{"formula": "ScPS2Te2", "sg": "C2, No. 5", "xc": "PBE+D3(BJ)", "mean distance from the Sc site to its 2 nearest neighbours [Å]": 2.504}